Calculated properties

Crystal  Symmetry  System  Functional  Calculated VBM–CBM gap [eV]  experiment
At$_2$CIn$_2$  P$\bar{3}$m1  -  HSEsol  0.0  -
Cu$_2$Se$_3$Si  Cm  Imm2 order  DFT-HSE06  0.6  -
Te$_3$Ti$_2$  R$\bar{3}$  +3% biaxial strain in the (10-10) plane  DFT-r2SCAN  0.0  -
weberite-type La$_3$NbO$_7$  Pnma  +2.4% biaxial strain in the (100) plane  GW (G0W0@r²SCAN)  4.8  unstrained La3NbO7 (phase not stated): band gap = 3.9 eV (powder)